Task: estimate the DD-r²SCANH result for F₅Fr₂NbO (I4mm) (-3% [100] uniaxial strain).
Answer: computed band gap E_g 9.19 eV

Task: estimate the PBEsol result for NaMgAsO4 (I-4).
Answer: electron band mass 0.48 m₀